W3TeSe5 (space group P-62m, hexagonal); r2SCAN+rVV10; density 9.19 g/cm³; energy above competing phases 15 meV/atom; cohesive energy 5.09 eV/atom
AgAsO3 (space group Pn-3, cubic), non-spin-polarized; r²SCAN; density 6.74 g/cm³; cohesive energy 3.75 eV/atom; states at Fermi level 0.04 per eV per atom
TiRuGe (space group Pnma, orthorhombic); r²SCAN; density 8.10 g/cm³; energy above competing phases 91 meV/atom; cohesive energy 5.59 eV/atom; states at Fermi level 0.22 per eV per atom
Ni2In-type MnPtGa; r²SCAN; density 11.73 g/cm³; energy above competing phases -39 meV/atom; cohesive energy 4.56 eV/atom; states at Fermi level 0.30 per eV per atom
TaO(AsO4) (space group C2/c); r²SCAN; density 5.86 g/cm³; energy above competing phases 13 meV/atom; cohesive energy 5.75 eV/atom
Mg(OH)F (space group R-3m); r2SCAN+rVV10; density 2.80 g/cm³; cohesive energy 4.56 eV/atom [observed: Mg(OH)F (phase not stated): density 2.743 g/cm³ (X-ray density, X-ray cell volume)]
Bi2O2Te (space group I4/mmm, tetragonal); r2SCAN+rVV10; density 9.58 g/cm³; energy above competing phases -32 meV/atom; cohesive energy 3.68 eV/atom
BaHgSe (space group P63/mmc, hexagonal); r2SCAN+rVV10; density 7.46 g/cm³; energy above competing phases 99 meV/atom; cohesive energy 3.39 eV/atom
B9C3N8 (space group Pm); r²SCAN; density 2.17 g/cm³; energy above competing phases 77 meV/atom; cohesive energy 6.88 eV/atom; states at Fermi level 0.07 per eV per atom
KBaGaC6 (space group P-3m1, trigonal); r2SCAN+rVV10; density 3.38 g/cm³; energy above competing phases -1 meV/atom; cohesive energy 6.02 eV/atom; states at Fermi level 0.26 per eV per atom
CaYGaGeO6 (space group Pm, monoclinic); r²SCAN; density 5.69 g/cm³; energy above competing phases 65 meV/atom; cohesive energy 5.74 eV/atom
GdSc22CrTe12S24 (space group Pmm2, orthorhombic); r2SCAN+rVV10; density 3.90 g/cm³; energy above competing phases 43 meV/atom; cohesive energy 5.29 eV/atom
Hf8C4N3 (space group C2/m, monoclinic); r2SCAN+rVV10; density 13.14 g/cm³; energy above competing phases 1 meV/atom; cohesive energy 8.05 eV/atom; states at Fermi level 0.21 per eV per atom
Ba16HgHf3O24 (space group P-1, triclinic); r2SCAN0; density 6.88 g/cm³; energy above competing phases 89 meV/atom
Ti5ZnSb2 (space group I4/mcm, tetragonal); r2SCAN+rVV10; density 6.54 g/cm³; energy above competing phases -12 meV/atom; cohesive energy 4.50 eV/atom; states at Fermi level 0.69 per eV per atom
Co2Zr25Br48 (space group R3m, rhombohedral); r2SCAN+rVV10; density 5.58 g/cm³; energy above competing phases 84 meV/atom; cohesive energy 4.46 eV/atom